Calculations on Co4MoTi5 in #123 with r²SCAN+rVV10 yield a V/N of 13.3 Å³/atom.
With DFT-LDA, we obtain for Sn2GePb9 in P3m1 a min. optical phonon freq. at Γ (imag. as negative) of 12.87 cm-1.